Calculated properties

CoSi(001)/TiN(111)/CoSi(001) junction with B20 CoSi leads and 7 atomic planes of N-terminated rock-salt TiN, bottom-up layer order, 5:12:5 surface meshes in the common cell, largest strain 2.4%, in-plane misorientation of close-packed rows 7° between layers 1 and 2 and 7° between layers 2 and 3
functional: RPBE
remark: the same calculation in r2SCAN missed its lab check; an idealized interface
interfacial work of adhesion between the TiN and the underlying CoSi: 1.06 J/m^2